TiFe$_3$Cd$_2$ (space group #123)
functional: BLYP
remark: doubtful
density of states within about 0.2 eV of the Fermi level: 0.877 states/eV per atom
spin polarisation near the Fermi level: -51.04 %
largest spin moment on one atom: 2.553 μB